DFT results

crystal & case & functional & remark & ⁷¹Ga C_Q [MHz] \\
\hline
InGaZnO₄ quenched into the amorphous state at 270 K ps⁻¹ & Ga atom (bonded to 4 O; 3.28 Å from the defect) at an O vacancy holding one H (charge -1; as H on metal; the missing O was bonded to 1 In, 1 Ga and 1 Zn; nearest metals Zn at 1.5 Å, Ga at 2.0 Å, In at 2.8 Å, In at 3.2 Å and Ga at 3.3 Å) & HSE06 on r2SCAN geometries & such values missed their lab check; a learned potential made the glass; it may ionize in a larger cell; metals trap two of the electrons, and in HSE06 such forms are almost never as stable as charge +1 & -23.6 \\